First-principles data

InSb3Se6 (R3m) by MACE-MPA-0 (machine-learned potential) (remark: doubtful: it includes the strain energy of another functional's geometry) -> energy of formation -0.31 eV/atom
ordered Sn2Si0.5Ge0.5As4 (Pm) by GGA-PBE -> energy of formation 0.15 eV/atom
TaWCN (P-6) by vdW-DF2 (remark: doubtful: it includes the strain energy of another functional's geometry) -> energy of formation -0.48 eV/atom
MnZnMgO4 (Imma) by PBE+U -> energy of formation -2.23 eV/atom